Calculated properties

Within r2SCAN ΔSCF on r2SCAN+rVV10 geometries, an N atom (bonded to 2 C and Hf, and to Si of the surface; one of 2 alike) of intact adsorbed HfCp(NMe2)3 on dehydrated amorphous SiO₂ surface exposing strained silicon atoms and bearing 1.4 free OH groups per square nanometer (adsorbate coverage of 0.69 per nm²) (remark: not checked against measurements; one small patch, and a learned potential made the glass; the surface is metastable, as it has a lower form; partly dissociated, with a bond stretched by over 18%) is found to have a core-level N 1s binding-energy shift (relative to N bonded to 2 C and Hf in gaseous HfCp(NMe2)3) of 1.94 eV, an initial-state part of the N 1s shift (relative to N bonded to 2 C and Hf in gaseous HfCp(NMe2)3) of 2.54 eV and a final-state (screening) part of the N 1s shift (relative to N bonded to 2 C and Hf in gaseous HfCp(NMe2)3) of -0.60 eV.